First-principles data

A lead atom occupying a silicon lattice site (Pb_Si) in trigonal Zr₆FeSi₂ [#157] (1 in 6) was studied in GGA-PBEsol, where its substitution energy E_sub equals 1.50 eV. Hg substituting for Al in V3Al [Pm-3n] (1 in 8) was studied in SevenNet-l3i5 (machine-learned potential), where its substitution energy E_sub equals 1.42 eV. Within r²SCAN, an iridium atom occupying a titanium lattice site (Ir_Ti) in orthorhombic BaTiO₃ (1 in 6) is found to have a substitution energy E_sub of 7.95 eV. Within r2SCAN+rVV10, a platinum atom occupying a nickel lattice site (Pt_Ni) (site 1 of 2) in hexagonal FePdNi₆ [#187] (1 in 18) (remark: doubtful: it includes the strain energy of another functional's geometry) is found to have a substitution energy E_sub of -0.27 eV.